GaB2As2Sb [Imm2, orthorhombic], +1% biaxial strain in the (100) plane | mTASK | density of states N(E) averaged over approximately E_F ± 0.2 eV: 0.062 states/eV per atom
Zn4Sb2S [I4/mmm] | HSE06 hybrid DFT | density of states N(E) averaged over approximately E_F ± 0.2 eV: 0.295 states/eV per atom
GdScSi [I4/mmm], +3% biaxial strain in the (001) plane | PBEsol+SOC | density of states N(E) averaged over approximately E_F ± 0.2 eV: 0.998 states/eV per atom | maximum local spin moment: 6.932 μ_B | maximum absolute local orbital moment: 0.037 μ_B
intermetallic NiCu2Sn4 [R-3m, rhombohedral], -3% biaxial strain in the (0001) plane | DFT (PBEsol) | density of states N(E) averaged over approximately E_F ± 0.2 eV: 0.393 states/eV per atom | strain energy E_s: 17.73 meV per atom | mean in-plane normal stress in the tension-positive convention: -4.982 GPa